Simulation summary

DFT (r2SCAN) run on SiC (F4̄3m, no. 216), Mg substituting for Si at the Si-core Lomer edge dislocation, Burgers vector 1/2⟨110⟩, line along ⟨110⟩, glide plane (001), core structure: 5/7 ring, one defect per 12.3 Å of line (remark: this method missed its lab check in Si; the crystal between the cell's cores is strongly sheared) finished: segregation energy to the dislocation with EF at VBM + 0.34 eV, sign chosen so that positive means attraction = 1.97 eV, segregation energy to the dislocation with EF at VBM + 1.66 eV, sign chosen so that positive means attraction = 1.67 eV